Compound, Symmetry, Case, Functional, Remark, E_f [eV per atom], observed
wurtzite GaN, -, -, PBE+D3(BJ), -, -0.49, formation enthalpy = -160 kJ/mol
PtIn2, Fm-3m, -, GGA-PBEsol, -, -0.48, -
TiGeO4, Cmmm, -, GGA-PBEsol, -, -2.42, -
Pb7S4Se3, R-3m, R-3m order with 29% unlike pairs, GGA-PBE, -, -0.63, -
Pb4SSeTe2, P3m1, -, MACE-MPA-0 (machine-learned potential), -, -0.37, -
SiSn, Cm, -, r2SCAN+rVV10, -, 0.13, -
rutile HfO2, P4_2/mnm, -, DFT-LDA, doubtful: it includes the strain energy of another functional's geometry, -3.82, "HfO2 (phase not stated): formation enthalpy = -1113 kJ/mol, or -3.845 eV/atom (298 K)"
Ta2VN3, P-6, -, GGA-PBE, -, -1.08, -
Dy2Fe15Co2 intermetallic, R-3m, -, GGA-PBE, -, -0.01, -
K2ReCl3Br3, R3m, -, GGA-PBE, -, -1.18, -
tantalum vanadium nitride TaVN2, Cm, -, GGA-PBEsol, -, -0.90, -
rhombohedral CdSnO3, -, -, MACE-MPA-0 (machine-learned potential), -, -1.59, -
lead zirconium titanium oxide Pb2ZrTiO6, P4mm, -, GGA-PBEsol, doubtful: it includes the strain energy of another functional's geometry, -2.45, -
CeNi4Al, Cmmm, -, rSCAN, doubtful: it includes the strain energy of another functional's geometry, -0.46, -
Ru2Se3Te, P3m1, -, GGA-PBE, doubtful: it includes the strain energy of another functional's geometry, -0.08, -
hafnium titanium tungsten silicide HfTiWSi6, P2, -, GGA-PBEsol, -, -0.56, -
indium gallium oxide InGaO3, Pm-3m, -, GGA-PBEsol, -, -1.12, -
HfMnCo, Imma, -, WC, not the ground state; doubtful: it includes the strain energy of another functional's geometry, -0.35, -
SnSi3C2Ge2, P3m1, -, r2SCAN meta-GGA, doubtful: it includes the strain energy of another functional's geometry, 0.20, -
indium aluminum antimonide In2AlSb3, P3m1, -, r2SCAN meta-GGA, -, -0.24, -
silver palladium antimonide Ag3Pd3Sb2, I-4m2, -, GGA-PBEsol, -, -0.19, -
Hf2ZrC2N, P-3m1, -, LAK, doubtful: it includes the strain energy of another functional's geometry, -1.36, -
In4BSb5, R3m, -, PET-OMat-S (machine-learned potential), -, 0.16, -
barium strontium zirconium oxide BaSrZr2O6, P4/mmm, -, GGA-PBE, doubtful: it includes the strain energy of another functional's geometry, -3.47, -
yttrium aluminum oxide YAlO3, R-3c, -, MACE-MPA-0 (machine-learned potential), -, -3.43, "YAlO3 (perovskite, Pnma): formation enthalpy = -1813.4 kJ/mol (298 K)"
hafnium ruthenium vanadium sulfide HfRuV2S8, P2/m, -, DFT-LDA, -, -0.98, -
GeSnF4, P4/nmm, -, DFT-LDA, doubtful: it includes the strain energy of another functional's geometry, -2.20, -
cobalt germanide CoGe, Pm-3m, -, WC, -, -0.09, -
BaSrZrSnO6, Pmmm, -, GGA-PBE, doubtful: it includes the strain energy of another functional's geometry, -2.65, -
PbSrHf2O6, Fm-3m, -, MACE-MPA-0 (machine-learned potential), -, -3.12, -
scandium gallium nitride Sc4GaN5, R3m, -, DFT-LDA, -, -1.88, -
gold oxide AuO2, Cmcm, -, rVV10, -, 0.08, -